Computed values

formula & space group & functional & remark & result \\
\hline
KCu4S3 & P4/mmm & r²SCAN & doubtful: the average over energy may be far from the value at the Fermi level itself, and can even change the other way & DOS near EF (about ±0.2 eV) 0.488 states/eV per atom \\
Ga3AlAs2Sb2 & Pmm2 & r²SCAN & - & E_f -0.3 eV atom⁻¹ \\